Calculated properties

When an m-HfO<sub>2</sub> (101) slab in vacuum (P21/c, 8 cation layers) (double-sided H<sub>2</sub>O adsorption, 2 per side per 41 Å² cell) is calculated with PBEsol on r2SCAN+rVV10 geometries (remark: the same calculation in r2SCAN+rVV10 missed its lab check), the surface energy σ (mean of both faces, relative to the crystal and free H2O at 0 K) is 0.30 J/m² and the reaction energy per H<sub>2</sub>O taken up by the bare film (negative if exothermic) is -1.859 eV.

We ran r2SCAN+rVV10 on an m-ZrO<sub>2</sub> (100) slab in vacuum (P21/c, 12 cation layers) (clean surface) (remark: not checked against measurements) and found that its surface energy σ (mean of both faces) is 1.95 J/m², its relative energy ΔE referenced to monoclinic P21/c bulk is 281.0 meV per cation and its abs(E<sub>vac</sub>(top face) − E<sub>vac</sub>(bottom face)) is 0.02 eV.